r²SCAN run on BaBi2Sb2O9 (I4/mmm) finished: hole mass in the heaviest direction = 3.57 mₑ, holes' distance to the next band at their edge = 0.17 eV, electrons' least distance to the next band, among the states near their edge = 1.86 eV, holes' least distance to the next band, among the states near their edge = 0.04 eV
r2SCAN+rVV10 run on CsTlTe₃ (#44) finished: volume = 38.5 Å³/atom
HSE06 run on RbHg(CO₃)F (#174) finished: calculated least direct gap = 4.52 eV
a learned potential, quasi-harmonic to first order, on a structure that the potential relaxed and DFT didn't run on MgRuSn (#129) finished: mean linear thermal expansion at 300 K by a learned potential = 9.9 10⁻⁶/K, mean linear thermal expansion from 300 to 1000 K by a learned potential = 10.4 10⁻⁶/K, mean Grüneisen parameter at 300 K by a learned potential = 1.23, thermal pressure coefficient at 300 K by a learned potential = 2.45 MPa/K, thermal expansion along a at 300 K by a learned potential = 7.6 10⁻⁶/K, thermal expansion along b at 300 K by a learned potential = 7.6 10⁻⁶/K
r2SCAN+rVV10 run on AuInS2 (R-3m) finished: density = 6.67 g/cm³, cohesive energy = 3.66 eV/atom
r2SCAN+rVV10 run on SbO(AsO₄) (#19) finished: density = 4.69 g/cm³, energy above competing phases = -55 meV/atom, cohesive energy = 4.30 eV/atom
r2SCAN+rVV10 run on TlPdPS4 (P42/mcm) finished: volume = 28.3 Å³/atom
r²SCAN run on NaCa₂N (#166) finished: energy of formation = -0.66 eV/atom
r²SCAN run on Th₃IrGa₂Al₃ (#189) finished: phonon-limited resistivity at 300 K = 46.0 μΩ cm
HSE06 run on MgAl₂Se₄ (#227) finished: volume = 22.2 Å³/atom
r2SCAN+rVV10 run on K₄HfTe₃Cl₂ (#63) (remark: without LO-TO splitting) finished: top optical phonon = 173 cm-1
r2SCAN with independent particles and HSE06's gap, at long wavelengths run on Ca(SCN)2 (P-421m), gap: HSE06, wavelength: 546, thickness: 500 finished: long-wave refractive index by independent particles = 1.97, long-wave birefringence by independent particles = 0.731
r2SCAN, harmonic run on KNaRhH₅ (#47) finished: lowest optical phonon at Γ (negative if imaginary) by r2SCAN = -472 cm⁻¹, highest phonon at Γ without the LO shift by r2SCAN = 1893 cm⁻¹, lowest phonon among the waves that double the cell (negative if imaginary) by r2SCAN = -475 cm⁻¹, most imaginary phonon (negative, or 0 if there is none) by r2SCAN = -475 cm⁻¹, top of the phonon spectrum by r2SCAN = 2236 cm⁻¹
HSE06 run on NaTlS (#129) finished: calculated band gap = 1.95 eV
r²SCAN run on KMn₂SbSe (#107) finished: mean electron mass = 1.37 m_e
r2SCAN+rVV10 run on strontium bromide iodide (#62) finished: highest vibration at Γ, without the longitudinal shift = 139 cm⁻¹, strongest Raman line between 120 and 400 cm⁻¹ = 130 cm⁻¹, scattering efficiency of the strongest Raman line between 120 and 400 cm⁻¹ = 2.6 10⁻⁹ per cm and steradian, scattering efficiency of all the Raman lines between 120 and 400 cm⁻¹, longitudinal ones aside = 8.8 10⁻⁹ per cm and steradian, share of the strongest Raman line between 120 and 400 cm⁻¹ in the spectrum's area = 10 %
linear response in r2SCAN run on SrSn₃As₄ (#166) finished: electron-phonon coupling λ = 0.36
HSE06 run on CaHf(BO₃)₂ (#148) finished: calculated band gap = 6.98 eV
r2SCAN+rVV10 run on Sr₂SnSe₃S (#40) finished: calculated band gap = 2.65 eV
r²SCAN run on rubidium hydrosulfide (#160) finished: density = 2.47 g/cm³, energy above competing phases = -148 meV/atom, cohesive energy = 2.92 eV/atom
HSE06 run on K₃Na₂F₅ (#139) finished: calculated band gap = 7.89 eV
r²SCAN run on Li₂Mg₂S₃ (#44) finished: net moment = 0.00 μB/atom
HSE06 run on Tl₂PbP₄O₁₂ (#82) finished: calculated band gap = 5.36 eV
r2SCAN+rVV10 run on NbSbO4Cl2 (Pm) finished: mean electron mass = 0.79 m_e
r2SCAN+rVV10 run on BaCa3Ti4O12 (Pm) finished: volume = 11.6 Å³/atom
r²SCAN run on Cu3Au-type TaIr₃ finished: phonon-limited resistivity at 300 K along the best direction in r2SCAN = 7.75 μΩ cm, ratio of the highest to the lowest resistivity by direction in r2SCAN = 1, phonon-limited resistivity at 77 K by Ziman's formula in r2SCAN = 1.13 μΩ cm, rise of the phonon-limited resistivity with temperature at 300 K in r2SCAN = 0.36 % per K, Drude lifetime of the electrons at 300 K = 21.8 fs, plasma energy in r2SCAN = 5.38 eV
r²SCAN run on rhenium sulfide selenide (#216) finished: static permittivity = 13.6
r2SCAN, of the electrons alone, at long wavelengths run on KCuZrS₃ (#63) finished: birefringence = 0.848, refractive index = 2.692
r2SCAN+rVV10 run on RbFeSeS (#71) finished: mean electron mass = 6.05 m_e
HSE06 with spin-orbit coupling run on InGaTe₂ (#160) finished: excess of the least direct gap over the band gap by HSE06 with spin-orbit coupling = 0.18 eV, narrowing of HSE06's band gap by spin-orbit coupling = 0.12 eV
r2SCAN+rVV10 run on GaSn2I5 (I4/mcm) finished: hole mass in the heaviest direction = 1.72 mₑ, holes' distance to the next band at their edge = 0.31 eV, electrons' least distance to the next band, among the states near their edge = 0.52 eV, holes' least distance to the next band, among the states near their edge = 0.00 eV
r2SCAN with spin-orbit coupling run on CH₃NH₃SnBr₃ (#6) finished: Rashba coefficient of the conduction edge in r2SCAN = 1.47 eV Å, Rashba coefficient of the valence edge in r2SCAN = 0.92 eV Å, valley splitting of the valence edge in r2SCAN = 0.000 meV